{"formula": "In-doped wurtzite AlN with In on 8.33% of cation sites", "case": "(0001) film at +2% biaxial strain, one quasi-random Al44In4N48 cell", "xc": "r2SCAN+rVV10", "crystallographic density [g/cm3]": 3.634, "effective polar phonon frequency (⊥ c) [cm^-1]": 622, "effective polar-mode frequency along the c-axis [cm^-1]": 578}
{"formula": "GaInO4Zn", "sg": "No. 10", "case": "Si_Ga, Ga and Zn ordered in rows, charge +1, atom: O with 1 Si at 1.67 Å, 1 Ga at 2.00 Å and 1 Zn at 2.10 Å, 1.7 Å from the defect", "xc": "DFT-r2SCAN", "ground-state q_Bader(O) [e]": -1.49, "defect-induced change in the Bader charge on oxygen [e]": -0.19}
{"formula": "reaction [Fe(CH3N5)(OH)(H2O)4]²⁺ + CH2N5⁻ ⇌ [Fe(CH3N5)2(OH)2(H2O)2]⁺ + H2O in aqueous solution", "case": "ligand, in any protonation state: 5-aminotetrazolate", "xc": "ωB97M-V/SMD//B3LYP-D4 with no outer waters", "remark": "this method missed its lab check; the method's mean absolute error on like measurements is 8.1 log units", "log10 K_assoc at T = 25 °C": 8.6, "standard Gibbs free energy of reaction at 25 °C [kJ/mol]": -49.3}
{"formula": "the gas-phase dissociative ionization e⁻ + C2F5Br → CF3CFBr + F⁺ + 2 e⁻", "case": "parent molecule: bromopentafluoroethane", "xc": "ωB97M-V//ωB97X-D3(BJ)", "thermochemical reaction threshold ΔE(0 K) [eV]": 22.40}